Compound & Symmetry & System & Theory & Remark & γ$_{surf}$ [J m⁻²] \\
\hline
tetragonal InAuHf & I4/mmm & (110) surface plane, 7.2 Å thick layer & DFT-HSE06 & doubtful: it includes the strain energy of another functional's geometry & 1.22 \\
monoclinic Al$_2$Cu$_4$Ni & Cm & (010) surface plane, 8.9 Å thick layer & EAM (force field) & - & 1.47 \\
tetragonal PtRh$_4$Ti$_5$ & P4/mmm & (110) surface plane, 4.1 Å thick layer & HSEsol & doubtful: it includes the strain energy of another functional's geometry & 2.23 \\
monoclinic FeMnSi$_2$ & P2$_1$ & (100) surface plane, 4.4 Å thick layer & PET-OMat-S (machine-learned potential) & - & 2.07 \\
Ag4Cu3 & C2/m & (001) surface, 22.6 Å film & vdW-DF-cx & doubtful: it includes the strain energy of another functional's geometry & 1.40 \\
rhombohedral ZnCuPt$_2$Sc$_4$ & R$\bar{3}$m & (11$\bar{2}$0) surface plane, 6.9 Å thick layer & HISS & doubtful: it includes the strain energy of another functional's geometry & 1.40 \\
orthorhombic AlCoLa & Pbcm & (100) surface plane, 11.1 Å thick layer & DFT-r2SCAN & - & 0.69 \\
cubic SnFe$_3$ & Pm$\bar{3}$m & (111) surface plane, 4.3 Å thick layer & TM & doubtful: it includes the strain energy of another functional's geometry & 1.72 \\